Simulation summary

BrCsF in No. 139, (110) surface plane, 9.1 Å thin film by SevenNet-0 (machine-learned potential) => surface energy γ 0.08 J m-2
2H-ScCuO2 in P63/mmc, (11-20) surface, 8.0 Å film by optB86b-vdW (remark: doubtful: it includes the strain energy of another functional's geometry) => surface energy γ 1.31 J m-2
NiZnSe2 in R-3m, (11-20) surface, 7.2 Å film by LDA (remark: doubtful: it includes the strain energy of another functional's geometry) => surface energy γ 0.80 J m-2
Cd₂Te₃Zn in No. 36, (110) surface plane, 8.8 Å thin film by RPBE (remark: doubtful: it includes the strain energy of another functional's geometry) => surface energy γ 0.15 J m-2
PtTe in No. 166, (10-11) surface plane, 10.1 Å thin film by MACE-MPA-0 (machine-learned potential) => surface energy γ 0.68 J m-2
Hf₂O₈TiZr in No. 35, (010) surface plane, 10.2 Å thin film by PBE => surface energy γ 0.93 J m-2
Ga3Al2P3As2 in Imm2, (100) surface, 7.8 Å film by PBE (remark: doubtful: it includes the strain energy of another functional's geometry) => surface energy γ 0.75 J m-2
LaPd₂Zn in No. 194, (10-10) surface plane, 3.8 Å thin film by PBE (remark: doubtful: it includes the strain energy of another functional's geometry) => surface energy γ 1.35 J m-2